Computed values

compound, space group, theory, remark, result
Ni₂MnGeO₆, R3, r²SCAN+U, -, mean Mn spin magnetic moment including the spin polarization it induces 3 μ_B
Li₂CrCl₄, C2/c, r²SCAN+U, -, mean Cr spin magnetic moment including the spin polarization it induces 4 μ_B
La₄CuZnRh₂O₁₂, P1̄, r²SCAN+U, -, mean Cu spin magnetic moment including the spin polarization it induces 1 μ_B
Zn₃Fe₂O₇, Cmc2₁, r²SCAN, -, mean Fe spin magnetic moment including the spin polarization it induces 3.83 μ_B
Ba₂CaRhO₆, Fm3̄m, r²SCAN, -, mean Rh spin magnetic moment including the spin polarization it induces 2.86 μ_B
Co3MnN4, I-42m, r²SCAN, -, mean Mn spin magnetic moment including the spin polarization it induces 1.37 μ_B
Cs₄MoF₇, C2/m, r²SCAN+U, -, mean Mo spin magnetic moment including the spin polarization it induces 3 μ_B
Ba₃RhO₆, C2/m, r²SCAN, -, mean Rh spin magnetic moment including the spin polarization it induces 3 μ_B
SrGdCuTe₂Se, Cmcm, r²SCAN+rVV10, -, mean Gd spin magnetic moment including the spin polarization it induces 7 μ_B
MnCrO₃, P1̄, r²SCAN, -, mean Mn spin magnetic moment including the spin polarization it induces 3.9 μ_B; mean Cr spin magnetic moment including the spin polarization it induces 2.83 μ_B
Mn₂WGe, I4/mmm, r²SCAN, "With all its spins parallel, the crystal lies 36 meV per spin above this order in r2SCAN, which is far less than in the model. So its spins don't follow the model, and none of these values can be relied on", mean Mn spin magnetic moment including the spin polarization it induces 2.81 μ_B
Cr₂MnRu, P4mm, r²SCAN, "may be wrong, to judge by measurements", mean Mn spin magnetic moment including the spin polarization it induces 3.88 μ_B
CsAlVF6, Imma, r²SCAN+U, -, mean V spin magnetic moment including the spin polarization it induces 3 μ_B
CuHPO₃·2H₂O, P2₁/c, r²SCAN+rVV10, -, mean Cu spin magnetic moment including the spin polarization it induces 1 μ_B
GeV(BO₃)₂, R3̄, r²SCAN+U, -, mean V spin magnetic moment including the spin polarization it induces 3 μ_B
KGdSe2, R-3m, r²SCAN+rVV10, -, mean Gd spin magnetic moment including the spin polarization it induces 7 μ_B